| Compound | Space group | Theory | Remark | Result |
|---|---|---|---|---|
| monoclinic MgSr2TeO6 | C2/m | the RPA on formation and cohesion (on r2SCAN's orbitals) | - | E_f (RPA) -2.61 eV atom⁻¹; RPA atomization energy per atom 4.75 eV atom⁻¹ |
| tetragonal ordered Hf0.75Zr0.25O2 | I-42m | the RPA on formation and cohesion (on r2SCAN's orbitals) | from hcp Zr | E_f (RPA) -3.72 eV atom⁻¹ |
| ZrTi2H4 | Fd-3m | the RPA on formation and cohesion (on r2SCAN's orbitals) | from hcp Zr and hcp Ti | E_f (RPA) -0.44 eV atom⁻¹ |
| NiAs-type SnCu | - | the RPA on formation and cohesion (on r2SCAN's orbitals) | from white Sn | E_f (RPA) -0.072 eV atom⁻¹ |
| (C5H9N2)(HF2) | P21/m | the RPA on formation and cohesion (on r2SCAN's orbitals) | - | E_f (RPA) -0.37 eV atom⁻¹; RPA atomization energy per atom 4.04 eV atom⁻¹ |
| MgZrO3 | R3c | the RPA on formation and cohesion (on r2SCAN's orbitals) | from hcp Zr | E_f (RPA) -3.39 eV atom⁻¹ |
| orthorhombic CoCaC2 | Amm2 | the RPA on formation and cohesion (on r2SCAN's orbitals) | from ferromagnetic hcp Co | E_f (RPA) -0.07 eV atom⁻¹ |
| Nb2V3Si | P63/mmc | the RPA on formation and cohesion (on r2SCAN's orbitals) | - | E_f (RPA) -0.32 eV atom⁻¹ |
| trigonal CeLi2N2 | P-3m1 | the RPA on formation and cohesion (on r2SCAN's orbitals) | - | E_f (RPA) -1.061 eV atom⁻¹ |
| stannite Cu2CdSnS4 | I-42m | the RPA on formation and cohesion (on r2SCAN's orbitals) | from white Sn | E_f (RPA) -0.54 eV atom⁻¹ |